| formula | system | method | remark | In 3d chemical shift in binding energy, referenced to the average of all In sites in the defect-free film [eV] |
|---|---|---|---|---|
| low-density amorphous structure of InGaZnO4 at 5.53 grams per cubic centimetre | In atom (with a share of the trapped electrons; neighbours O at 2.13, 2.18, 2.24 and 2.26 Å; nearest metal In at 2.81 Å; 3.74 Å from the defect) at interstitial H (charge -1; as a hydroxyl; nearest metals Zn at 2.3 Å, In at 2.5 Å, In at 2.6 Å, In at 3.0 Å and Ga at 3.5 Å) | HSE06 ΔSCF on r²SCAN geometries | not checked against measurements; a learned potential made the glass; metals trap two of the electrons, and in HSE06 such forms are almost never as stable as charge +1; includes a lasting rearrangement of the glass; without the cell's charged background, about 0.2 eV higher per unit of positive charge | -0.44 |